We ran transition-state theory with Eckart tunneling on PBE0-D3(BJ)//ωB97X-D3(BJ) on the gas-phase ligand exchange SnCl4 + SiH2I2 → SnCl3I + SiH2ClI (remark: not checked against measurements) and found that its log₁₀[k∞(100 °C)/(cm³ molec⁻¹ s⁻¹)] is -27.0, its log₁₀[k∞(200 °C)/(cm³ molec⁻¹ s⁻¹)] is -24.5, its log₁₀[k∞(300 °C)/(cm³ molec⁻¹ s⁻¹)] is -22.8 and its log₁₀[k∞(400 °C)/(cm³ molec⁻¹ s⁻¹)] is -21.5. We ran LAK on r²SCAN+rVV10 geometries on 2H-WSe2 (P63/mmc) with Nb on 12.5% of the W sites (2.0×10²¹ cm⁻³) (bulk layered crystal, periodic array of neutral dopants, at the undoped r2SCAN+rVV10 lattice, no spin-orbit coupling) (remark: the same calculation in HSE06 missed its lab check) and found that its calculated doping-induced band gap change between the host-like band edges is -0.096 eV. We ran HSE06 ΔSCF on r²SCAN+rVV10 geometries on an F atom (bonded to Ta; F-Ta 1.84 Å) of intact adsorbed TaF5 on amorphous SiO2 with 4.1 OH per nm² (coverage 0.69 per nm²) (remark: its lab check passed, but had no case like this; one small patch, and a learned potential made the glass; the surface is metastable, as it has a lower form) and found that its F 1s BE (vs. E_vac of the adsorbate-free surface, one-point calibration to experiment) is 692.09 eV. We ran transition-state theory on rev-vdW-DF2//r²SCAN+rVV10 on the reaction [C4H7O]* + Mo(NtBu)2(NMe2)2 → NMe2* + [C4H7O]Mo(NtBu)2(NMe2)* (Mo(NtBu)2(NMe2)2 = bis(tert-butylimido)bis(dimethylamido)molybdenum) at a full inhibitor layer of butanal (bound by butanal → C4H7O* + ½ H2; 5.9 per nm²) on clean Mo(110) (1.54 nm² surface unit cell, gas-phase pressure of 10 Pa) (remark: not checked against measurements; a structure isn't fully relaxed; from a constrained structure, not a true saddle; with estimated vibrations) and found that its log10 k_fwd (k_fwd in s⁻¹, adsorbed reactant) at 250 °C is -50.6. When aqueous [Co(C2O4)(OH)(H2O)3]⁻ (octahedral, quartet, ligand bound by 2 carboxyl O; ligand, in any protonation state: oxalate) is calculated with ωB97M-V/SMD//B3LYP-D4 with no outer waters, the Co–ligand Wiberg bond order (carboxyl O donor) is 0.17, the Wiberg bond order of the Co–hydroxide bond is 0.33 and the Co–O(water) Wiberg bond order is 0.12. We ran HSE06 on wurtzite GaN doped with 41.7% Sc on the cation sites (unstressed, disorder represented by a single Ga₂₈Sc₂₀N₄₈ quasirandom cell) (remark: this method missed its lab check) and found that its calculated energy gap (counting any defect levels) is 3.8 eV. We ran r²SCAN+rVV10 on La/Ta co-substituted Pca2₁ HfO₂ (La on 6.25% of cation sites, Ta on 6.25% of cation sites) (σ = 0, Hf₂₈La₂Ta₂O₆₄ SQS (one configuration), monodomain, direction 1 = longest axis, direction 3 = +P defined from the fluorite structure) (remark: not checked against measurements) and found that its C11 is 372 GPa, its C22 is 400 GPa, its C33 is 378 GPa, its C23 is 135 GPa, its C13 is 113 GPa and its C12 is 150 GPa. When the reaction OH* + AcOH → OAc* + H2O (AcOH = acetic acid) on native oxide of molybdenum, modeled as amorphous MoO₃ with 4.1 OH per nm² (1.46 nm² surface unit cell, gas-phase pressure of 10 Pa) is calculated with transition-state theory on HSE06-D3(BJ)//r²SCAN+rVV10 (remark: not checked against measurements; one patch of a glass that a learned potential made), the Ea,des of the gaseous product at 250 °C (Arrhenius) is 0.40 eV and the log10 of the first-order rate constant for desorption of the gaseous product in s⁻¹ at 250 °C is 12.7.